Task: estimate the r2SCAN ΔSCF on r2SCAN+rVV10 geometries result for a C atom (in C10H10O3Y; bonded to H, O and 2 C; one of 2 alike) of the adsorbed product of the step O-Y(C5H5)2* + O3 → O-Y(C5H5)(C5H5O3)* (earlier: YCp3 binds at O-H and loses Cp as CpH) on (101)-oriented α-cristobalite SiO2 with a single-silanol surface concentration of 4.9 × 10¹⁴ cm⁻² (coverage 0.61 × 10¹⁴ cm⁻²) (remark: not checked against measurements; the product may have lower forms).
Answer: core-level C 1s binding-energy shift (relative to C bonded to H, 2 C and Y in gaseous YCp3) 2.05 eV, initial-state part of the C 1s shift (relative to C bonded to H, 2 C and Y in gaseous YCp3) 2.30 eV and final-state (screening) part of the C 1s shift (relative to C bonded to H, 2 C and Y in gaseous YCp3) -0.25 eV